Simulation summary

OsBr₄(010) surface (#61), Br-terminated, with Br and Os beneath by r2SCAN+rVV10 => half the trace of the surface stress tensor (tensile positive) 0.0 N/m
Ti₂InN(101̄1) surface (#194), terminated by a half-occupied layer of N, with In beneath by r2SCAN => half the trace of the surface stress tensor (tensile positive) 1.1 N/m